compound & system & functional & remark & X-ray absorption cross-section σ at O K-edge peak 1 of 4 [Mb] & O K-edge XANES peak height (absolute cross section, 2nd of 4 peaks) [Mb] & photoabsorption cross-section σ at the 3rd of 4 O K-edge peaks [Mb] & oxygen K-edge X-ray absorption cross section at peak 4 of 4 [Mb] \\
\hline
amorphous InGaZnO₄ generated with a cooling rate of 270 K/ps & O atom (neighbours Ga at 1.84 Å (which has 4 O), Ga at 1.95 Å (5 O), In at 2.13 Å (5 O)), defect-free, quenched sample 3, 1 eV broadening, energy scale calibrated to ZnO's measured peak & LAK with a full core hole on r2SCAN geometries & not checked against measurements; a learned potential made the glass & 1.01 & 0.82 & 0.70 & 0.40 \\